Computed values

When MgZn2SeTe2 (Imm2) (-0.8% biaxial strain in the (001) plane) is calculated with GGA-PBEsol, the longest Te–neighbour distance in the first coordination sphere is 2.753 Å and the strain along the (001) plane normal is 0.975 %.
When SnMo3S4Se4 (No. 25) is calculated with PBE+D3(BJ), the electronic DOS in a window of about ±0.4 eV centered on the Fermi energy is 0.237 states/eV per atom.
When VTa3Te8 (No. 156) is calculated with revTPSS, the electronic DOS in a window of about ±0.4 eV centered on the Fermi energy is 0.664 states/eV per atom, the spin polarisation of the electronic states near the Fermi level is -5.56 % and the maximum site-projected spin moment is 0.863 Bohr magnetons.
When NbZrP (No. 62) (ε_biax = +2.4% in the (001) plane) is calculated with GGA-PBE, the electronic DOS in a window of about ±0.4 eV centered on the Fermi energy is 0.441 states/eV per atom.